Crystal  Symmetry  Method  Result
ordered Ba0.5Sr0.5Pt  P-6m2, No. 187  DFT-r2SCAN  theoretical band gap 0.00 eV
Os2TiAl  Fm-3m  phonons alone in r2SCAN, at 300 K  mean free path of electrons at 300 K in r2SCAN 6.3 nm
ordered In0.25Al0.75Se  R3m, No. 160  r2SCAN+rVV10  energy of formation -0.76 eV per atom
Ba1 Te3  P-421m, No. 113  optB86b-vdW  volume 34.2 Å³ per atom